{"formula": "Rh₈Ir", "sg": "#139", "xc": "r2SCAN", "position of the reflectivity dip [nm]": 400, "minimum reflectance of the dip [%]": 74}